Computed values

| crystal | symmetry | system | theory | remark | result |
|---|---|---|---|---|---|
| amorphous Al2O3 on amorphous InGa3Zn2O8 | - | O atom (bonded to 1 H at 0.96 Å, 1 Al at 1.88 Å and 1 Ga at 1.97 Å; bonded to the added H; 0.4 Å into the amorphous Al2O3 from the interface) at an O vacancy with added 2 H (charge +2; 0.9 Å into the amorphous InGa3Zn2O8 from the interface) in a stack | HSE06 ΔSCF | atoms' shifts narrowly missed their lab check; one small model of the interface; includes a wider rearrangement of the stack | core-level O 1s binding-energy shift (relative to the same atom without the defect) 1.47 eV |
| amorphous In-Ga-Zn oxide (In:Ga:Zn = 5:1:3) | - | O atom (neighbours Ga at 1.81 Å (which has 4 O), Zn at 1.92 Å (4 O), In at 2.11 Å (5 O); 2.8 Å from the defect) at an O vacancy (charge 0; the missing O was bonded to 2 In, 1 Ga and 1 Zn; nearest metals Ga at 1.8 Å, In at 2.1 Å, In at 2.1 Å, Zn at 2.5 Å and Ga at 3.5 Å) | HSE06 ΔSCF on r²SCAN geometries | not checked against measurements; a learned potential made the glass | core-level O 1s binding-energy shift (relative to its element's mean in the defect-free film) 0.34 eV |
| a-InGaZnO$_{4}$ (cooling rate 270 K/ps) | - | O atom (neighbours Ga at 1.83 Å (which has 4 O), Ga at 1.84 Å (4 O), In at 2.17 Å (5 O)), pristine structure from quench run 6 | r²SCAN ΔSCF | not checked against measurements; a learned potential made the glass | core-level O 1s binding-energy shift (relative to its element's mean in the defect-free film) 0.46 eV |
| amorphous In-Ga-Zn oxide (In:Ga:Zn = 5:1:6) | - | O atom (neighbours Zn at 1.97 Å (which has 5 O), Zn at 1.98 Å (3 O), In at 2.06 Å (5 O), Zn at 2.43 Å (4 O); 2.81 Å from the defect) at interstitial H (charge -1; as H on metal; nearest metals Zn at 1.6 Å, Zn at 1.7 Å, In at 2.7 Å, In at 3.4 Å and Ga at 3.6 Å) | LAK ΔSCF on r²SCAN geometries | not checked against measurements; a learned potential made the glass; usually not the lowest form at this charge; includes a lasting rearrangement of the glass; without the cell's charged background, about 0.2 eV higher per unit of positive charge | core-level O 1s binding-energy shift (relative to its element's mean in the defect-free film) -0.52 eV |
| a-InGaO (In:Ga = 1:1) | - | O atom (neighbours Ga at 1.89 Å (which has 5 O), In at 2.13 Å (5 O), In at 2.14 Å (6 O)), pristine structure from quench run 4 | r²SCAN ΔSCF | not checked against measurements; a learned potential made the glass | core-level O 1s binding-energy shift (relative to its element's mean in the defect-free film) -0.83 eV |
| o-HfO$_{2}$(100)/a-Al$_{2}$O$_{3}$ heterostructure | - | O atom (bonded to 2 Al at 1.73 to 1.83 Å and 1 Hf at 2.15 Å; 0.6 Å into the amorphous Al2O3 from the interface) in a stack | HSE06 ΔSCF | atoms' shifts narrowly missed their lab check; one small model of the interface; the band offset between the layers probably has the wrong sign | core-level O 1s binding-energy shift (relative to the mean line inside the orthorhombic HfO2) 0.07 eV |
| W(110)/a-SiO$_{2}$/W(110) stack with 1.8 extra O atoms per nm² | - | O atom (bonded to 2 Si at 1.60 to 1.61 Å with an angle of 146°; 5.0 Å into the amorphous SiO2 from the electrode's outer plane) in a stack | LAK ΔSCF on r²SCAN geometries | atoms' shifts narrowly missed their lab check; one small model of the interface; the stack has a lower, rebuilt form; the shift's zero is unsure by a few tenths of an eV | core-level O 1s binding-energy shift (relative to the mean line 3 to 5.5 Å from the metal in the amorphous SiO2) 0.29 eV |
| a-InZnO (In:Zn = 1:1) | - | O atom (neighbours Zn at 2.08 Å (which has 4 O), In at 2.11 Å (5 O), In at 2.23 Å (6 O), In at 2.25 Å (5 O)), pristine structure from quench run 2 | LAK ΔSCF on r²SCAN geometries | not checked against measurements; a learned potential made the glass | core-level O 1s binding-energy shift (relative to its element's mean in the defect-free film) 0.37 eV |
| monoclinic HfO2(010) between W(110) electrodes with 5.6 more O per nm² | - | O atom (bonded to 4 Hf at 2.12 to 2.25 Å; 4.4 Å into the monoclinic HfO2(010) from the electrode's outer plane) in a stack | PBEsol ΔSCF on r²SCAN geometries | atoms' shifts narrowly missed their lab check; one small model of the interface; the shift's zero is unsure by a few tenths of an eV | core-level O 1s binding-energy shift (relative to the mean line 3 to 5.5 Å from the metal in the monoclinic HfO2(010)) 0.36 eV; initial-state part of the O 1s shift (relative to the mean line 3 to 5.5 Å from the metal in the monoclinic HfO2(010)) 0.35 eV; final-state (screening) part of the O 1s shift (relative to the mean line 3 to 5.5 Å from the metal in the monoclinic HfO2(010)) 0.01 eV |
| SiO$_{2}$/4H-SiC (polar faces, model 4) | - | O atom (bonded to 2 Si at 1.64 Å with an angle of 131°; 3.1 Å from the defect's centre; 0.9 Å into the amorphous SiO2 from the interface at the Si face (0001) of 4H-SiC) at a regular C-C bond with added H (charge 0; spin moment 1 μB; 1.0 Å into the 4H-SiC from the interface at the Si face (0001) of 4H-SiC) in a stack | r²SCAN ΔSCF on HSE06 geometries | atoms' shifts narrowly missed their lab check; one small model of the interface; the mean of any spin-split line; the passivant doesn't stay bonded at the defect; the named bond stays whole, and another breaks | core-level O 1s binding-energy shift (relative to the same atom without the defect) 0.05 eV |
| amorphous In-Ga-Zn oxide (In:Ga:Zn = 2:1:3) | - | O atom (of a hydroxyl; neighbours Zn at 2.23 Å (which has 4 O), Zn at 2.28 Å (5 O), In at 2.35 Å (6 O), In at 2.44 Å (6 O); H at 0.974 Å; 0.97 Å from the defect) at interstitial H (charge -1; as a hydroxyl; nearest metals Zn at 2.5 Å, Zn at 2.6 Å, In at 2.7 Å, In at 2.9 Å and Zn at 2.9 Å) | LAK ΔSCF on r²SCAN geometries | a learned potential made the glass; it may ionize in a larger cell; metals trap two of the electrons, and in HSE06 such forms are almost never as stable as charge +1; without the cell's charged background, about 0.2 eV higher per unit of positive charge | core-level O 1s binding-energy shift (relative to its element's mean in the defect-free film) 1.37 eV |
| amorphous Al2O3 between Mo(110) electrodes with 6.2 more O per nm² | - | O atom (bonded to 1 Nb at 2.04 Å and 3 Mo at 2.09 to 2.16 Å; bonded to the added Nb; 1.3 Å outside the electrode's outer plane) at Nb on Al's site (2.1 Å into the amorphous Al2O3 from the electrode's outer plane) in a stack | LAK ΔSCF on r²SCAN geometries | atoms' shifts narrowly missed their lab check; one small model of the interface; the stack has a lower, rebuilt form | core-level O 1s binding-energy shift (relative to the same atom without the defect) 0.19 eV |
| amorphous phase of In-Ga-Zn-O with 2:1:1 cation stoichiometry | - | O atom (neighbours Ga at 1.90 Å (which has 6 O), Zn at 2.02 Å (4 O), In at 2.12 Å (5 O), In at 2.29 Å (6 O)), pristine structure from quench run 3 | r²SCAN ΔSCF | not checked against measurements; a learned potential made the glass | core-level O 1s binding-energy shift (relative to its element's mean in the defect-free film) 0.17 eV |
| monolayer MoS$_{2}$ capped with amorphous SiO$_{2}$ | - | O atom (bonded to 2 Si at 1.62 to 1.63 Å with an angle of 133°; 7.9 Å into the amorphous SiO2 from the interface) in a stack | PBEsol ΔSCF on HSE06+D3(BJ) geometries | atoms' shifts narrowly missed their lab check; one small model of the interface | core-level O 1s binding-energy shift (relative to the mean line inside the amorphous SiO2) -0.02 eV; initial-state part of the O 1s shift (relative to the mean line inside the amorphous SiO2) -0.01 eV; final-state (screening) part of the O 1s shift (relative to the mean line inside the amorphous SiO2) -0.01 eV |
| amorphous phase of In-Ga-Zn-O with 1:1:2 cation stoichiometry | - | O atom (of a hydroxyl; neighbours Ga at 1.88 Å (which has 4 O), Zn at 1.99 Å (3 O); H at 0.983 Å; 0.98 Å from the defect) at an O vacancy holding two H (charge +2; as one H on metal and a hydroxyl; the missing O was bonded to 2 In and 2 Zn; nearest metals Zn at 1.8 Å, In at 2.1 Å, In at 2.4 Å, Zn at 3.0 Å and Ga at 3.4 Å) | LAK ΔSCF on r²SCAN geometries | a learned potential made the glass; without the cell's charged background, about 0.2 eV higher per unit of positive charge | core-level O 1s binding-energy shift (relative to its element's mean in the defect-free film) 1.60 eV |
| amorphous SiO2 with 4.1 OH per nm² | - | O atom (in a molecule with no bond to the surface; bonded to C; accepting 2 H bonds from O) of intact adsorbed butanal, coverage 0.69 per nm² | r²SCAN ΔSCF on r²SCAN+rVV10 geometries | not checked against measurements; one small patch, and a learned potential made the glass; the surface is metastable, as it has a lower form; at best metastable, as a reacted form is lower | core-level O 1s binding-energy shift (relative to O bonded to C in gaseous butanal) 0.46 eV; initial-state part of the O 1s shift (relative to O bonded to C in gaseous butanal) 1.50 eV; final-state (screening) part of the O 1s shift (relative to O bonded to C in gaseous butanal) -1.04 eV |
| Si(100)-(2×1), with one Cl on each dimer atom | - | O atom (in C4H8O; bonded to C, and to Si of the surface) of reacted butanal (inserted into a surface Si-Si bond), coverage 0.85 per nm² | PBEsol ΔSCF on r²SCAN+rVV10 geometries | not checked against measurements; other products may be lower | core-level O 1s binding-energy shift (relative to O bonded to C in gaseous butanal) -1.10 eV |
| glassy Ga$_{2}$O$_{3}$ | - | O atom (of a hydroxyl; neighbours Ga at 1.92 Å (which has 5 O), Ga at 1.99 Å (6 O); H at 0.972 Å; 0.97 Å from the defect) at interstitial H (charge -1; as a hydroxyl; nearest metals Ga at 2.3 Å, Ga at 2.5 Å, Ga at 2.6 Å, Ga at 2.9 Å and Ga at 3.2 Å) | LAK ΔSCF on r²SCAN geometries | a learned potential made the glass; metals trap two of the electrons, and in HSE06 such forms are almost never as stable as charge +1; includes a lasting rearrangement of the glass; without the cell's charged background, about 0.2 eV higher per unit of positive charge | core-level O 1s binding-energy shift (relative to its element's mean in the defect-free film) 1.10 eV |
| amorphous InGaZnO$_{4}$ with an amorphous Al$_{2}$O$_{3}$ overlayer | - | O atom (bonded to 3 Al at 1.77 to 1.80 Å; 2.7 Å from the defect's centre; 1.5 Å into the amorphous Al2O3 from the interface) at an O vacancy with added N (charge +1; 0.1 Å into the amorphous InGaZnO4 from the interface) in a stack | HSE06 ΔSCF | atoms' shifts narrowly missed their lab check; one small model of the interface; includes a wider rearrangement of the stack | core-level O 1s binding-energy shift (relative to the same atom without the defect) 0.55 eV |
| wurtzite ZnO | P6$_{3}$mc, no. 186 | Zn-site Cd (Cd$_\text{Zn}$), charge 0, atom: O with 3 Zn at 1.95 to 1.96 Å and 1 Cd at 2.16 Å, 2.2 Å from the defect | r²SCAN ΔSCF | such values missed their lab check | core-level O 1s binding-energy shift (relative to the perfect crystal) -0.19 eV; initial-state part of the O 1s shift (relative to the perfect crystal) -0.11 eV; final-state (screening) part of the O 1s shift (relative to the perfect crystal) -0.08 eV |
| wurtzite AlN | - | O at an interstitial site (O$_\text{i}$), charge -2, atom: O with 3 Al at 1.79 Å, part of the defect | HSE06 ΔSCF on r²SCAN geometries | such values missed their lab check | core-level O 1s binding-energy shift (relative to O on N's site at charge +1) -5.53 eV |
| SiO2 on Si(001) under 1.5% biaxial tension | - | O atom (bonded to 1 H at 0.96 Å and 1 Si at 1.61 Å with an angle of 121°; 5.3 Å into the amorphous SiO2 from the interface) in a stack | PBEsol ΔSCF on HSE06 geometries | atoms' shifts narrowly missed their lab check; one small model of the interface | core-level O 1s binding-energy shift (relative to the mean line inside the amorphous SiO2) -0.34 eV; initial-state part of the O 1s shift (relative to the mean line inside the amorphous SiO2) -0.66 eV; final-state (screening) part of the O 1s shift (relative to the mean line inside the amorphous SiO2) 0.32 eV |
| amorphous In2O3 | - | O atom (neighbours In at 2.13 Å (which has 6 O), In at 2.15 Å (5 O), In at 2.18 Å (6 O), In at 2.43 Å (5 O); 3.04 Å from the defect) at an O vacancy (charge +2; the missing O was bonded to 3 In; nearest metals In at 2.1 Å, In at 2.5 Å, In at 3.3 Å, In at 3.4 Å and In at 3.5 Å) | LAK ΔSCF on r²SCAN geometries | not checked against measurements; a learned potential made the glass; includes a lasting rearrangement of the glass; without the cell's charged background, about 0.2 eV higher per unit of positive charge | core-level O 1s binding-energy shift (relative to its element's mean in the defect-free film) 0.35 eV |
| pristine GaAs(110) | - | O atom (bonded to H and C; donating an H bond to O) of intact adsorbed acetylacetone (enol), adsorption density 0.74 nm⁻² | r²SCAN ΔSCF on r²SCAN+rVV10 geometries | not checked against measurements; less sure, as electrons probably drifted into a level that the hole pulls down | core-level O 1s binding-energy shift (relative to O bonded to H and C in gaseous Hacac) 0.05 eV; final-state (screening) part of the O 1s shift (relative to O bonded to H and C in gaseous Hacac) -1.69 eV |
| a-GaZnO (Ga:Zn = 1:5) | - | O atom (neighbours Zn at 1.93 Å (which has 4 O), Zn at 1.97 Å (4 O), Zn at 2.02 Å (4 O), Zn at 2.05 Å (4 O)), pristine structure from quench run 2 | HSE06 ΔSCF on r²SCAN geometries | not checked against measurements; a learned potential made the glass | core-level O 1s binding-energy shift (relative to its element's mean in the defect-free film) 0.49 eV |
| romarchite (SnO) | - | O vacancy (V$_\text{O}$), charge +2, atom: O with 4 Sn at 2.16 to 2.42 Å, 2.5 Å from the defect | r²SCAN ΔSCF | such values missed their lab check | core-level O 1s binding-energy shift (relative to the perfect crystal) 0.38 eV; initial-state part of the O 1s shift (relative to the perfect crystal) 0.54 eV; final-state (screening) part of the O 1s shift (relative to the perfect crystal) -0.16 eV |
| a-InZnO (In:Zn = 1:3) | - | O atom (neighbours Zn at 1.91 Å (which has 4 O), Zn at 2.06 Å (5 O), Zn at 2.08 Å (4 O), In at 2.15 Å (5 O)), pristine structure from quench run 1 | HSE06 ΔSCF on r²SCAN geometries | not checked against measurements; a learned potential made the glass | core-level O 1s binding-energy shift (relative to its element's mean in the defect-free film) -0.30 eV |
| amorphous InGaZn$_{4}$O$_{7}$ with an amorphous Al$_{2}$O$_{3}$ overlayer | - | O atom (bonded to 4 Zn at 1.91 to 2.10 Å; 6.5 Å into the amorphous InGaZn4O7 from the interface) in a stack | HSE06 ΔSCF | atoms' shifts narrowly missed their lab check; one small model of the interface | core-level O 1s binding-energy shift (relative to the mean line inside the amorphous InGaZn4O7) 0.13 eV |
| amorphous In-Ga-Zn oxide (In:Ga:Zn = 10:1:1) | - | O atom (of a hydroxyl; neighbours In at 2.24 Å (which has 5 O), In at 2.29 Å (6 O), In at 2.34 Å (6 O); H at 0.974 Å; 0.97 Å from the defect) at interstitial H (charge +1; as a hydroxyl; nearest metals In at 2.6 Å, In at 2.7 Å, In at 2.8 Å, Ga at 3.0 Å and In at 3.2 Å) | r²SCAN ΔSCF | a learned potential made the glass; without the cell's charged background, about 0.2 eV higher per unit of positive charge | core-level O 1s binding-energy shift (relative to its element's mean in the defect-free film) 2.32 eV |
| amorphous Al2O3 on amorphous In3GaZn2O8 | - | O atom (bonded to 1 H at 1.00 Å, 1 Ga at 1.87 Å and 1 Zn at 1.97 Å; bonded to the added H; 2.5 Å into the amorphous In3GaZn2O8 from the interface) at an O vacancy with added 2 H (charge +4; 0.3 Å into the amorphous In3GaZn2O8 from the interface) in a stack | PBEsol ΔSCF on HSE06 geometries | atoms' shifts narrowly missed their lab check; one small model of the interface; includes a wider rearrangement of the stack; the passivant doesn't stay bonded at the defect; a lower structure may be missing | core-level O 1s binding-energy shift (relative to the mean line inside the amorphous In3GaZn2O8 without the defect) 1.87 eV; initial-state part of the O 1s shift (relative to the mean line inside the amorphous In3GaZn2O8 without the defect) 1.02 eV; final-state (screening) part of the O 1s shift (relative to the mean line inside the amorphous In3GaZn2O8 without the defect) 0.85 eV |
| amorphous InGaZnO$_{4}$ with an amorphous HfO$_{2}$ overlayer | - | O atom (bonded to 1 H at 0.97 Å and 2 Hf at 2.23 to 2.25 Å; bonded to the added H; at the interface) at interstitial H (charge +1; 0.4 Å into the amorphous HfO2 from the interface) in a stack | r²SCAN ΔSCF on HSE06 geometries | atoms' shifts narrowly missed their lab check; one small model of the interface; includes a wider rearrangement of the stack | core-level O 1s binding-energy shift (relative to the mean line inside the amorphous InGaZnO4 without the defect) 0.94 eV |
| a-InGaO (In:Ga = 1:2) | - | O atom (neighbours Ga at 1.85 Å (which has 4 O), Ga at 1.87 Å (4 O), Ga at 1.91 Å (4 O); 2.35 Å from the defect) at an O vacancy (charge +2; the missing O was bonded to 4 Ga; nearest metals Ga at 2.1 Å, Ga at 2.1 Å, Ga at 2.1 Å, Ga at 2.2 Å and Ga at 3.3 Å) | r²SCAN ΔSCF | not checked against measurements; a learned potential made the glass; without the cell's charged background, about 0.2 eV higher per unit of positive charge | core-level O 1s binding-energy shift (relative to its element's mean in the defect-free film) 1.10 eV |